aqueous-phase oxidation of SiH(OH)$_2$-GeH$_3$ (a cluster representing SiGe) at the Si-Ge bond by the HO$_2$⁻ ion, with 3 extra water molecules treated explicitly, 1 mol L⁻¹ etchant, oxidation via a multistep mechanism by ωB97M-V/C-PCM//B3LYP-D4 (remark: this method missed its lab check; ωB97M-V's barriers for Ge and SiGe are far above those from measured etch rates) => Gibbs energy barrier at 25 °C (largest rise from the reactants or any minimum reached first) 29.3 kJ/mol, log10 of the Eyring rate per bond in s⁻¹ (25 °C, 1 mol/L of etchant) 7.7
Ga-O bond scission by aqueous HF$_2$⁻ in Ga(OH)$_2$(H$_2$O)-OSi(OH)$_3$ (a model cluster for Ga silicate), with 3 extra explicit water molecules and 1 M etchant, route where the new group first attaches to the metal by PBE0-D3(BJ)/SMD//B3LYP-D4 (remark: this method missed its lab check; the metal has fewer neighbors than in many solids, so may react far more easily than its film; the metal may hold too few waters; ωB97M-V's barriers on metals are below measured ones; forms with a further bridge, which can be much lower, were left out) => Gibbs energy barrier at 25 °C (largest rise from the reactants or any minimum reached first) 37.0 kJ/mol, log10 of the Eyring rate per bond in s⁻¹ (25 °C, 1 mol/L of etchant) 6.3
the aqueous cleavage of the Si-N bond of Si(NHSiH3)F2-NHSiH3 (a cluster model of silicon nitride) by water, 3 further explicit waters, in pure water, associative path by ωB97M-V/C-PCM//B3LYP-D4 (remark: this method missed its lab check; ωB97M-V's Si-N barriers are far below those from measured etch rates) => Gibbs energy barrier at 25 °C (largest rise from the reactants or any minimum reached first) 44.0 kJ/mol, log10 of the Eyring rate per bond in s⁻¹ (25 °C, in pure water) 5.1
hydrolytic Si–N scission mediated by aqueous NH$_3$ in a Si(NHSiH$_3$)$_2$(OH)-NHSiH$_3$ cluster representing silicon nitride, 1 M etchant, 3 more waters treated explicitly, associative channel by ωB97M-V/C-PCM//B3LYP-D4 (remark: this method missed its lab check; ωB97M-V's Si-N barriers are far below those from measured etch rates) => Gibbs energy barrier at 25 °C (largest rise from the reactants or any minimum reached first) 80.2 kJ/mol, log10 of the Eyring rate per bond in s⁻¹ (25 °C, 1 mol/L of etchant) -1.3
Si–O bond-breaking reaction in the etching of SiO$_2$ by aqueous HF$_2$⁻ with NH$_4$⁺, modeled by the Si(OH)$_2$F-OSiH$_3$ cluster, 3 extra explicit H2O, [preassociated etchant] = 1 M, associative mechanism by ωB97M-V/C-PCM//B3LYP-D4 (remark: this method missed its lab check) => Gibbs energy barrier at 25 °C (largest rise from the reactants or any minimum reached first) 39.7 kJ/mol, log10 of the Eyring rate per bond in s⁻¹ (25 °C, 1 mol/L of preassociated etchant) 5.8
the aqueous cleavage of the Si-O bond of Si(OH)3-OSi(OH)F2 (a cluster model of SiO2) by HF with H3O⁺, 3 further explicit waters, etchant at 1 mol/L, its parts already together, an alternative to the lowest path found, associative path by PBE0-D3(BJ)/SMD//B3LYP-D4 (remark: this method missed its lab check) => Gibbs energy barrier at 25 °C (largest rise from the reactants or any minimum reached first) 61.8 kJ/mol
aqueous cleavage of the Si-O bond of Si(CH2Cl)(OH)2-OSiH3 (a cluster model of a low-k film or a silane's monolayer) by acid hydrolysis with H3O⁺, 1 M etchant, 3 more waters treated explicitly, associative channel by ωB97M-V/C-PCM//B3LYP-D4 (remark: this method missed its lab check; probably too high, as the hydronium must stay beside the bond) => Gibbs energy barrier at 25 °C (largest rise from the reactants or any minimum reached first) 92.8 kJ/mol, log10 of the Eyring rate per bond in s⁻¹ (25 °C, 1 mol/L of etchant) -3.5
the aqueous cleavage of the Si-N bond of Si(OH)3-N(SiH3)2 (a cluster model of silicon nitride) by OH⁻, 3 further explicit waters, etchant at 1 mol/L, associative path by PBE0-D3(BJ)/SMD//B3LYP-D4 (remark: this method missed its lab check; ωB97M-V's Si-N barriers are far below those from measured etch rates) => Gibbs energy barrier at 25 °C (largest rise from the reactants or any minimum reached first) 75.4 kJ/mol, log10 of the Eyring rate per bond in s⁻¹ (25 °C, 1 mol/L of etchant) -0.4
the aqueous cleavage of the Si-O bond of Si(CH3)2(OH)-OH (a cluster model of a low-k organosilicate) by HF, 3 further explicit waters, etchant at 1 mol/L, an alternative to the lowest path found, direct path with no adduct by DLPNO-CCSD(T)/CBS//B3LYP-D4 plus ωB97M-V/SMD solvation (remark: this method missed its lab check) => Gibbs energy barrier at 25 °C (largest rise from the reactants or any minimum reached first) 108.7 kJ/mol
aqueous cleavage of the P-O bond of PO(OH)2-OPO(OH)2 (a cluster model of phosphosilicate glass) by water (helped by H3PO4), 1 M etchant, +3 explicit H2O, direct reaction, no adduct formed by ωB97M-V/C-PCM//B3LYP-D4 (remark: this method missed its lab check) => Gibbs energy barrier at 25 °C (largest rise from the reactants or any minimum reached first) 121.9 kJ/mol, log10 of the Eyring rate per bond in s⁻¹ (25 °C, 1 mol/L of etchant) -8.6
hydrolytic cleavage of the silicon–oxygen bond of the SiO$_2$ model compound Si(OSiH$_3$)$_2$F-OSiH$_3$ facilitated by aqueous H$_2$SO$_4$, 3 extra explicit H2O, [preassociated etchant] = 1 M, associative mechanism by r2SCAN-D4/SMD//B3LYP-D4 (remark: this method missed its lab check) => Gibbs energy barrier at 25 °C (largest rise from the reactants or any minimum reached first) 68.1 kJ/mol, log10 of the Eyring rate per bond in s⁻¹ (25 °C, 1 mol/L of preassociated etchant) 0.9
the aqueous cleavage of the In-As bond of In(OH)2(H2O)-AsH2 (a cluster model of InAs) by HF, 3 further explicit waters, etchant at 1 mol/L, a path on which the metal first binds the new group by r2SCAN-D4/SMD//B3LYP-D4 (remark: this method missed its lab check; the metal has fewer neighbors than in many solids, so may react far more easily than its film; the metal may hold too few waters; ωB97M-V's barriers on metals are below measured ones) => Gibbs energy barrier at 25 °C (largest rise from the reactants or any minimum reached first, even off the path) 87.4 kJ/mol, log10 of the Eyring rate per bond in s⁻¹ (25 °C, 1 mol/L of etchant) -2.5
Si–O bond cleavage in SiF$_3$-OSi(OH)$_3$ (a cluster model of SiO$_2$) by H$_3$PO$_4$ together with H$_3$O⁺ in aqueous solution, 3 extra explicit H2O, [preassociated etchant] = 1 M, associative mechanism by LC-ωPBE-D3(BJ)/SMD//B3LYP-D4 (remark: this method missed its lab check) => Gibbs energy barrier at 25 °C (largest rise from the reactants or any minimum reached first) 49.2 kJ/mol, log10 of the Eyring rate per bond in s⁻¹ (25 °C, 1 mol/L of preassociated etchant) 4.2
rupture of the Si–O linkage of Si(OSiH$_3$)F$_2$-OSiH$_3$ (a molecular model of SiO$_2$) on attack by HF together with CH3COOH in water, with 3 extra waters treated explicitly, 1 mol L⁻¹ preassembled etchant, via an associative path other than the lowest path identified by ωB97M-V/C-PCM//B3LYP-D4 (remark: this method missed its lab check) => Gibbs energy barrier at 25 °C (largest rise from the reactants or any minimum reached first) 56.2 kJ/mol
the aqueous oxidation of the Si-Si bond of Si(SiH3)(OH)F-SiH3 (a cluster model of silicon) by HO2⁻, 3 further explicit waters, etchant at 1 mol/L, multistep oxidation by ωB97M-V/SMD//B3LYP-D4 (remark: this method missed its lab check) => Gibbs energy barrier at 25 °C (largest rise from the reactants or any minimum reached first) 41.3 kJ/mol, log10 of the Eyring rate per bond in s⁻¹ (25 °C, 1 mol/L of etchant) 5.6, log10 of the second-order Eyring rate constant per bond in L mol⁻¹ s⁻¹ (25 °C, dilute limit) 9.8
Si(NH$_2$)$_2$F-NHSiH$_3$ + H2O reaction in aqueous solution (Si–N cleavage, silicon nitride cluster model), extra explicit H2O: 6, medium: pure water, path: associative, not the lowest found by r2SCAN-D4/SMD//B3LYP-D4 (remark: this method missed its lab check; ωB97M-V's Si-N barriers are far below those from measured etch rates) => Gibbs energy barrier at 25 °C (largest rise from the reactants or any minimum reached first) 50.5 kJ/mol
the aqueous cleavage of the Hf-O bond of Hf(OH)3-OAl(OH)2(H2O) (a cluster model of doped or mixed HfO2) by H2O2 (keeping its O-O bond), 3 further explicit waters, etchant at 1 mol/L, a path on which the metal first binds the new group by ωB97M-V/SMD//B3LYP-D4 (remark: this method missed its lab check; the metal has fewer neighbors than in many solids, so may react far more easily than its film; the metal may hold too few waters; ωB97M-V's barriers on metals are below measured ones; forms with a further bridge, which can be much lower, were left out) => Gibbs energy barrier at 25 °C (largest rise from the reactants or any minimum reached first) 50.4 kJ/mol, log10 of the Eyring rate per bond in s⁻¹ (25 °C, 1 mol/L of etchant) 4.0
the aqueous oxidation of the Si-H bond of Si(OSiH3)3-H (a cluster model of silicon's native oxide) by H2O2 with HCl, 3 further explicit waters, etchant at 1 mol/L, its parts already together, an alternative to the lowest path found, one-step oxidation by ωB97M-V/SMD//B3LYP-D4 (remark: this method missed its lab check; probably too high, as this functional overestimates saddles with a long O-O bond) => Gibbs energy barrier at 25 °C (largest rise from the reactants or any minimum reached first) 141.4 kJ/mol
aqueous-phase reaction of HF$_2$⁻ with GeH$_2$F-GeH$_3$ (Ge cluster model) that breaks the Ge-Ge bond, 1 M etchant, 3 more waters treated explicitly, associative channel by ωB97M-V/C-PCM//B3LYP-D4 (remark: this method missed its lab check; ωB97M-V's barriers for Ge and SiGe are far above those from measured etch rates) => Gibbs energy barrier at 25 °C (largest rise from the reactants or any minimum reached first) 126.8 kJ/mol, log10 of the Eyring rate per bond in s⁻¹ (25 °C, 1 mol/L of etchant) -9.4
the aqueous oxidation of the Ge-Ge bond of Ge(GeH3)(OH)2-GeH3 (a cluster model of germanium) by peracetic acid, 3 further explicit waters, etchant at 1 mol/L, multistep oxidation by ωB97M-V/C-PCM//B3LYP-D4 (remark: this method missed its lab check; ωB97M-V's barriers for Ge and SiGe are far above those from measured etch rates) => Gibbs energy barrier at 25 °C (largest rise from the reactants or any minimum reached first) 121.8 kJ/mol, log10 of the Eyring rate per bond in s⁻¹ (25 °C, 1 mol/L of etchant) -8.5
cleavage of the Si–H bond in the Si(GeH$_3$)F$_2$–H cluster model of SiGe by OH⁻ in aqueous solution, 1 M etchant, 3 more waters treated explicitly, associative channel by LC-ωPBE-D3(BJ)/SMD//B3LYP-D4 (remark: this method missed its lab check; another path, with a much lower barrier, may be taken instead) => Gibbs energy barrier at 25 °C (largest rise from the reactants or any minimum reached first) 79.6 kJ/mol, log10 of the Eyring rate per bond in s⁻¹ (25 °C, 1 mol/L of etchant) -1.2
the aqueous cleavage of the Sn-O bond of Sn(OH)3-OGa(OH)2(H2O) (a cluster model of an oxide of In, Ga, Zn or Sn, such as IGZO or ITO) by oxalic acid, 3 further explicit waters, etchant at 1 mol/L, a path on which the metal first binds the new group by r2SCAN-D4/SMD//B3LYP-D4 (remark: this method missed its lab check; the metal has fewer neighbors than in many solids, so may react far more easily than its film; the metal may hold too few waters; ωB97M-V's barriers on metals are below measured ones; forms with a further bridge, which can be much lower, were left out) => Gibbs energy barrier at 25 °C (largest rise from the reactants or any minimum reached first) 52.4 kJ/mol, log10 of the Eyring rate per bond in s⁻¹ (25 °C, 1 mol/L of etchant) 3.6
OH⁻ attack on Si(CH$_3$)$_3$-OSi(CH$_3$)$_3$ in aqueous solution with Si–O bond cleavage, 1 M etchant, 3 more waters treated explicitly, associative channel by LC-ωPBE-D3(BJ)/SMD//B3LYP-D4 (remark: this method missed its lab check) => Gibbs energy barrier at 25 °C (largest rise from the reactants or any minimum reached first) 93.4 kJ/mol, log10 of the Eyring rate per bond in s⁻¹ (25 °C, 1 mol/L of etchant) -3.6
breaking of the silicon-silicon bond in SiH$_2$(OH)-Si(OH)$_3$ (a molecular model of silicon) by the HF$_2$⁻ ion in water, 3 added explicit waters, c(etchant) = 1 mol/L, associative path instead of the lowest path located by ωB97M-V/SMD//B3LYP-D4 (remark: this method missed its lab check) => Gibbs energy barrier at 25 °C (largest rise from the reactants or any minimum reached first) 76.4 kJ/mol
Ge-Si bond breaking by H2O in the water-solvated Ge(GeH$_3$)$_2$(OH)-SiH$_3$ cluster model of SiGe, model with 3 extra explicit waters, reacting directly in pure water without forming an adduct by ωB97M-V/C-PCM//B3LYP-D4 (remark: this method missed its lab check; ωB97M-V's barriers for Ge and SiGe are far above those from measured etch rates) => Gibbs energy barrier at 25 °C (largest rise from the reactants or any minimum reached first) 174.5 kJ/mol, log10 of the Eyring rate per bond in s⁻¹ (25 °C, in pure water) -17.8
Si-N bond scission by aqueous HCl in SiF$_3$-NHSiH$_3$ (a model cluster for Si3N4), 3 extra explicit H2O, [preassociated etchant] = 1 M, associative mechanism by DLPNO-CCSD(T)/CBS//B3LYP-D4 plus ωB97M-V/SMD solvation (remark: this method missed its lab check; ωB97M-V's Si-N barriers are far below those from measured etch rates) => Gibbs energy barrier at 25 °C (largest rise from the reactants or any minimum reached first, even off the path) 61.6 kJ/mol, log10 of the Eyring rate per bond in s⁻¹ (25 °C, 1 mol/L of preassociated etchant) 2.0
the aqueous cleavage of the Ge-H bond of GeH(GeH3)(OH)-H (a cluster model of germanium) by F⁻, 3 further explicit waters, etchant at 1 mol/L, an alternative to the lowest path found, associative path by PBE0-D3(BJ)/SMD//B3LYP-D4 (remark: this method missed its lab check; ωB97M-V's barriers for Ge and SiGe are far above those from measured etch rates) => Gibbs energy barrier at 25 °C (largest rise from the reactants or any minimum reached first) 145.5 kJ/mol
aqueous cleavage of the P-O bond of [PH(O)2-OCH2CH3]⁻ by acid hydrolysis with H3O⁺, 1 M etchant, +3 explicit H2O, direct reaction, no adduct formed by ωB97M-V/C-PCM//B3LYP-D4 (remark: this method missed its lab check) => Gibbs energy barrier at 25 °C (largest rise from the reactants or any minimum reached first) 100.2 kJ/mol, log10 of the Eyring rate per bond in s⁻¹ (25 °C, 1 mol/L of etchant) -4.8
splitting of the silicon model compound Si(SiH$_3$)(OH)F-SiH$_3$ at the Si-Si bond by the F⁻ anion in water, 3 added explicit waters, c(etchant) = 1 mol/L, associative path instead of the lowest path located by PBE0-D3(BJ)/SMD//B3LYP-D4 (remark: this method missed its lab check) => Gibbs energy barrier at 25 °C (largest rise from the reactants or any minimum reached first) 51.0 kJ/mol
aqueous cleavage of the Sn-O bond of Sn(CH3)(OH)2-OSn(OH)2CH3 (a cluster model of a tin-oxo resist) by HF2⁻, with 3 extra explicit water molecules and 1 M etchant, route where the new group first attaches to the metal by ωB97M-V/SMD//B3LYP-D4 (remark: this method missed its lab check; the metal has fewer neighbors than in many solids, so may react far more easily than its film; the metal may hold too few waters; ωB97M-V's barriers on metals are below measured ones; forms with a further bridge, which can be much lower, were left out) => Gibbs energy barrier at 25 °C (largest rise from the reactants or any minimum reached first) 30.9 kJ/mol, log10 of the Eyring rate per bond in s⁻¹ (25 °C, 1 mol/L of etchant) 7.4
aqueous cleavage of the Si-O bond of SiF-O at a corner of the cage Si4O6, whose other corners bear H (a cluster model of SiO2) by H3PO4, 3 added explicit waters, c(etchant) = 1 mol/L, associative path instead of the lowest path located by ωB97M-V/SMD//B3LYP-D4 (remark: this method missed its lab check) => Gibbs energy barrier at 25 °C (largest rise from the reactants or any minimum reached first) 38.8 kJ/mol
In–N bond cleavage in In(OH)F(H$_2$O)-NHIn(OH)$_2$(H$_2$O) (a cluster model of InN) by HF together with H$_3$O⁺ in aqueous solution, 3 additional explicit water molecules, 1 M preassociated etchant, incoming ligand binds to the metal first by PBE0-D3(BJ)/SMD//B3LYP-D4 (remark: this method missed its lab check; the metal has fewer neighbors than in many solids, so may react far more easily than its film; the metal may hold too few waters; ωB97M-V's barriers on metals are below measured ones; forms with a further bridge, which can be much lower, were left out) => Gibbs energy barrier at 25 °C (largest rise from the reactants or any minimum reached first) 76.6 kJ/mol, log10 of the Eyring rate per bond in s⁻¹ (25 °C, 1 mol/L of preassociated etchant) -0.6